We ran HSE06 ΔSCF on r²SCAN+rVV10 geometries on a Br atom (bonded to Ti; one of 4 alike) of gaseous titanium tetrabromide (TiBr4) (isolated molecule) and found that its Br 3d5/2 ionization potential (IP, relative to vacuum, aligned to one experimental line) is 76.08 eV and its ΔBE(Br 3d5/2) vs. Br bonded to H in HBr(g) is -1.28 eV.
When AlCl2 adsorbate on Al-terminated γ-TiAl (110) is calculated with rev-vdW-DF2, the shortest Al–Ti bond length between adsorbate and surface is 2.58 Å, the shortest aluminum-aluminum bond from adsorbate to surface is 2.83 Å, the shortest Cl–Al bond length between adsorbate and surface is 2.66 Å and the longest Al–Cl bond in the adsorbed species is 2.24 Å.
We ran DFT (PBEsol) on the band of the O-H stretch of hydrogen-bonded OH bonded to Si (the higher in wavenumber of 2 such; one mode per cell) on amorphous Si2N2O with surface NH2 (1.7 nm⁻²), OH (3.4 nm⁻²) and NH (3.4 nm⁻²) (1.2 nm² cell) (remark: such values missed their lab check in r2SCAN+rVV10; one small patch, and a learned potential made the glass) and found that its harmonic frequency is 3432 cm^-1.
When the reaction C6H11O* + H2O → C6H12O + OH* at a full inhibitor layer of 3-hexyne (bound by hexyne + H* → C6H11*; 3.0 per nm²) on hydroxylated monoclinic ZrO2(-111) with 4.5 bridging OH nm⁻² (1.33 nm² cell, gas at 10 Pa) is calculated with transition-state theory on r²SCAN+rVV10 (remark: this method missed its lab check on layers' densities and losses; the top comes before the co-reactant splits), the log10 of the site-normalised net rate (s⁻¹) at 150 °C, parallel reactions not considered is -5.3, the log10 of the site-normalised net rate (s⁻¹) at 250 °C, parallel reactions not considered is -2.9, the log10 of the site-normalised net rate (s⁻¹) at 350 °C, parallel reactions not considered is -2.3 and the log10 of the site-normalised net rate (s⁻¹) at 450 °C, parallel reactions not considered is -1.9.
We ran r²SCAN ΔSCF on r²SCAN+rVV10 geometries on a Si atom (bonded to 3 H and N; one of 2 alike) of intact adsorbed trisilylamine on clean α-Al2O3(0001) slab (coverage 0.73 per nm²) (remark: its lab check passed, but had no case like this; at best metastable, as a reacted form is lower) and found that its EB(Si 2p3/2) (adsorbate-free surface E_vac = 0, calibrated to one experimental line) is 106.32 eV.
When a silicon–oxygen divacancy in zircon-type hafnium silicate (charge -1, spin 1/2, about C1 symmetry, nucleus: Hf with 8 O at 1.99 to 2.41 Å, 2.13 Å from the atom with the most spin) is calculated with r²SCAN on HSE06 geometries (remark: this charge is never the stable one; the isotropic part lacks core polarization), the isotropic hyperfine coupling constant of ¹⁷⁷Hf is -0.64 MHz and the dipolar ¹⁷⁷Hf hyperfine coupling constant T (A∥ = a_iso + 2T) is 1.41 MHz.
We ran HSE06 on r²SCAN+rVV10 geometries on polar orthorhombic HfO2 (space group 29) with cation-site Ba at 3.12% and compensating O vacancies on 1.56% of the O sublattice (clamped to the polar phase's (111) plane at +2% biaxial strain, in its own lowest orientation, one quasi-random Hf31BaO63 cell) (remark: not checked against measurements) and found that its energy relative to the polar o-phase (Pca2_1) film is 0.0 meV per formula unit.
We ran DFT (PBEsol) on polar orthorhombic ZrO2 (space group 29) with cation-site Sc at 6.25% and compensating O vacancies on 1.56% of the O sublattice (clamped to the polar phase's (001) plane at -3% biaxial strain, in its own lowest orientation, one quasi-random Zr30Sc2O63 cell) (remark: not checked against measurements) and found that its energy relative to the polar o-phase (Pca2_1) film is -58.6 meV per formula unit.